{"compound": "Mn4CoFe", "space_group": "P2_1/m", "method": "PET-OMat-S (machine-learned potential)", "remark": "doubtful: it relaxed to a cell whose proportions differ from the given one's by over 8%", "modulus of rigidity (Hill average) [GPa]": 94.06, "modulus of elasticity (Hill average) [GPa]": 225.2, "Hill-averaged Poisson ratio": 0.197, "polycrystalline longitudinal sound velocity [km/s]": 5.457, "polycrystalline shear wave velocity [km/s]": 3.352, "Debye temperature from elastic constants [K]": 494.3}
{"compound": "YGe", "space_group": "P63/mmc", "system": "started as wurtzite", "method": "SCAN", "DOS near EF (about ±0.2 eV) [states/eV per atom]": 1.163, "average Fermi velocity [10⁵ m/s]": 2.915}
{"compound": "MgSr4O5", "space_group": "I4/mmm", "method": "HSE", "theoretical bandgap [eV]": 4.63}
{"compound": "CrAs2", "space_group": "Pnnm", "method": "GGA-PBEsol", "remark": "not the ground state; doubtful", "formation energy [eV atom⁻¹]": -0.11}
{"compound": "Cu4Ni3Co", "space_group": "R3m", "method": "r²SCAN", "DOS near EF (about ±0.2 eV) [states/eV per atom]": 0.700, "spin polarization near EF [%]": -55.08, "max. atomic spin moment ms [μB]": 1.944}
{"compound": "BiInNa2I6", "space_group": "R3", "method": "LDA", "electron band mass [m_e]": 0.81}
{"compound": "PtZn7Cd", "space_group": "Fmm2", "method": "HSE", "atomic volume [A^3/atom]": 15.3}
{"compound": "LuCaLiF6", "space_group": "P3", "system": "+1.6% uniaxial strain along [1-100]", "method": "vdW-DF-cx", "theoretical bandgap [eV]": 7.91}